Calculated properties

Calculations on Sr_Ta (site 1 of 2) in tantalum triselenide in No. 11 (substituted fraction x = 1/12) with rVV10 yield a substitution energy of 0.41 eV. Calculations on Sb substituting for Bi (9-fold site) in Sr5Bi3O in Fmmm (1 in 12) with GGA-PBEsol yield a substitution energy of -0.35 eV.